rev-vdW-DF2 run on Zn2CuPd [P4/mmm] finished: volume = 13.7 Å³ per atom
PBEsol+DMFT run on Ni2W [Immm], (001) biaxial strain, ε = -2% finished: largest lasting moment of a d shell in the paramagnet = 0.045 μB, largest instantaneous moment of a d shell = 1.041 μB, mass enhancement of the quasiparticles = 1.195
r2SCAN meta-GGA run on CaNi3Zn2 [P6/mmm] finished: formation energy = -0.25 eV per atom
DFT (PBEsol) run on ZnCdTe2 [P-4m2], 1 + 1 superlattice finished: volume = 30.9 Å³ per atom
r²SCAN+rVV10 run on W2Se3Te [Imm2] (remark: doubtful) finished: hole mass (harmonic mean over directions) = 0.604 m_e
r2SCAN meta-GGA run on Zn4CdMgS6 [P3m1] finished: formation energy = -1.06 eV per atom
DFT (PBEsol) run on Hf2Ru [P4/mmm] finished: density of states within about 0.2 eV of the Fermi level = 0.692 states/eV per atom
DFT (PBEsol) run on CaY2InS [P4/mmm], on the lattice of CaLa2InS finished: mean distance to the nearest neighbour = 2.891 Å, mean distance from the Y site to its 2 nearest neighbours = 2.734 Å
DFT (PBEsol) run on Al2GaB2Sb5 [R3m], under uniaxial strain of -1% in the [0001] direction finished: calculated band gap = 0.00 eV
r²SCAN+D3(BJ) run on 3R-NbSe2, (0001) biaxial strain, ε = -0.5% (remark: without LO-TO splitting) finished: highest zone-center phonon frequency = 287 cm⁻¹
DFT (PBEsol) run on Ga2In2AlAs5 [Cm] finished: bulk modulus = 64 GPa
DFT (PBEsol) run on BiIn2SbS4 [P2/m] finished: lowest optical phonon at the zone centre (negative if imaginary) = -38.70 cm⁻¹